We ran AM05 on MoV2Ti (F-43m, #216) and found that its calculated band gap is 0.00 eV.